Calculated properties

formula; system; theory; remark; initial-state ΔBE(In 1s) vs. the In mean in the defect-free film [eV]; initial-state chemical shift of the In 1s XPS binding energy from the same atom's defect-free value [eV]
a-In-Ga-O (cation ratio In:Ga = 2:1); "In atom (bonded to 5 O; to 6 O without the defect; 2.41 Å from the defect) at an O vacancy (charge 0; the missing O was bonded to 4 In; nearest metals In at 1.8 Å, In at 1.9 Å, In at 2.4 Å, In at 2.5 Å and Ga at 3.5 Å)"; r2SCAN meta-GGA; "not checked against measurements; a learned potential made the glass; with the core hole its sign may differ"; 0.30; 0.24